Compound & Space group & System & Method & Remark & Result \\
\hline
C5Ta2Ti4 (1 0 -1) surface & C2/m, monoclinic & - & r²SCAN & - & γ_surf 2.13 J m-2 \\
FeSbSe & P21/c, monoclinic & - & HSE06 & - & theoretical energy band gap 1.18 eV \\
LaAuI & P-3m1 & - & r2SCAN+rVV10 & - & atomic volume 34.4 Å³/atom \\
BiSnTi6 & Amm2, orthorhombic & - & r²SCAN & - & atomic volume 18.6 Å³/atom \\
Li24Nb7O32Ru & R3m, rhombohedral & - & r²SCAN & the magnetic order is undecided & largest atom-resolved magnetic moment 1.48 μ_B; μ_0M_s 0.06 T; energy gain of the FM state over the most stable alternative spin configuration 0.0 meV per magnetic atom \\
Pt9Cu3B5 & P-62m & neutral Cu vacancy & r²SCAN & - & total magnetic moment change ΔM upon vacancy formation 0.00 μ_B \\
Cl6HfMg & P-31c, trigonal & - & r2SCAN+rVV10 & - & atomic volume 25.1 Å³/atom \\
ordered Cd0.125Zn0.875O & Cm, monoclinic & - & the study of doping limits (r2SCAN, against HSE06's band edges) & - & n-type Fermi-level limit below EC -1.58 eV; p-type doping limit relative to the valence band maximum 0.15 eV \\
Fe4O9Ti2 & P-3, trigonal & - & HSE06 & - & theoretical Eg (direct) 1.14 eV \\
Ba2RhCu & P63/mmc & - & r2SCAN+rVV10 & - & atomic volume 34.5 Å³/atom \\
SmPd3S4 & Pm-3n & (221) surface & r²SCAN & - & γ_surf 0.87 J m-2 \\
MgS8Sc6 (1 0 0) surface & Fm-3m, cubic & - & RPBE & on the ScS side of (100), next to Sc & activation barrier Ea for dissociating gaseous CO2 on the surface, calculated with the RPBE functional 0.15 eV; RPBE activation energy for CO2* dissociation 0.72 eV; CO2 dissociation TS energy (RPBE) 0.15 eV; dissociative chemisorption energy of CO2 with fragments on neighbouring sites at the RPBE level 0.01 eV \\
Ba2Bi2O5 & P21/c, monoclinic & - & r²SCAN & - & enthalpy of formation -2.09 eV atom⁻¹ \\
ordered Mg0.75Hg0.25Te & P-43m, cubic & substitutional antimony impurity at the tellurium site & the study of a defect (r2SCAN+rVV10, against HSE06's band edges, with one trapped carrier's self-interaction removed) & - & ΔHf of the defect at EF = E_VBM + Eg/2 in its most favorable growth limit 1.62 eV \\
Er2Hf2O7 & Fd-3m & - & derived from a search for surface states (r2SCAN) & a learned potential puts a cut that couldn't be used 0.32 J/m² lower; 4f levels left out & fraction of the bulk semilocal band gap retained at the surface 46 % \\
strontium selenate (SrSeO4) & I41/a, tetragonal & - & HSE06 & - & theoretical Eg (direct) 5.95 eV \\
Ho6TlGa2 & Immm & - & r²SCAN & 4f moments left out & net magnetization 0.00 μB/atom \\
CaSe8Zr4 & R-3m, rhombohedral & - & HSE06 & - & theoretical energy band gap 0.00 eV \\
O4PtV & Cmmm, orthorhombic & - & HSE06 & - & enthalpy of formation -1.56 eV atom⁻¹ \\
Mg7CdZn24O32 & P1 & - & r2SCANh & - & enthalpy of formation -1.92 eV atom⁻¹ \\
GeMg23S32Zn8 & P-42m, tetragonal & - & r2SCANh & - & enthalpy of formation -1.44 eV atom⁻¹ \\
CdIn4Sb4Se & R3m & - & HSE06 & - & theoretical Eg (direct) 0.30 eV \\
Fe5Pd7 & P4/mmm & (100) surface & r²SCAN & - & γ_surf 1.89 J m-2 \\
ScFe6Al6 & Immm & - & r²SCAN & - & net magnetization 0.89 μB/atom \\